crystal & space group & system & method & result \\
\hline
Sr4PbTe5 & I4/mmm & - & r²SCAN & lowest optical phonon at the zone centre (negative if imaginary) -28.97 cm⁻¹; mean electronic relative permittivity 7.492; long-wavelength refractive index (mean over directions) 2.737 \\
NiPdAu2Sb8 & I4/mmm & - & HSEsol & lowest optical phonon at the zone centre (negative if imaginary) 54.56 cm⁻¹ \\
Ta5Ru & C2/m & +3% uniaxial strain along [010], other dimensions held & r²SCAN & lowest optical phonon at the zone centre (negative if imaginary) 115.2 cm⁻¹ \\
SrCo2Al9 & P6/mmm & - & PBEsol & lowest optical phonon at the zone centre (negative if imaginary) 72.48 cm⁻¹ \\
TiCu2 & P4/nmm & - & PBEsol & lowest optical phonon at the zone centre (negative if imaginary) 132.1 cm⁻¹ \\
hexagonal-diamond Ge & - & ε_biax = +2.4% in the (11-20) plane, all other strains zero & SevenNet-l3i5 (machine-learned potential) & lowest optical phonon at the zone centre (negative if imaginary) 66.70 cm⁻¹ \\
Ca2La4Sn2ON & I4/mmm & - & HSE06 & lowest optical phonon at the zone centre (negative if imaginary) 53.19 cm⁻¹ \\
La5YAu4In2 & I4mm & - & PBEsol & lowest optical phonon at the zone centre (negative if imaginary) 25.17 cm⁻¹ \\
Nb2MoZn & P4/mmm & -1.5% strain applied along the [110] axis & PET-OMat-S (machine-learned potential) & lowest optical phonon at the zone centre (negative if imaginary) 120.6 cm⁻¹ \\
Ga3NAs2 & P3m1 & - & MACE-MPA-0 (machine-learned potential) & lowest optical phonon at the zone centre (negative if imaginary) 55.74 cm⁻¹ \\
KNaZnS2 & C2/c & - & HSE06 & lowest optical phonon at the zone centre (negative if imaginary) 49.35 cm⁻¹ \\
RbCsMgBrCl3 & I4mm & ε_biax = +3% in the (001) plane, all other strains zero & PBEsol & lowest optical phonon at the zone centre (negative if imaginary) 43.60 cm⁻¹ \\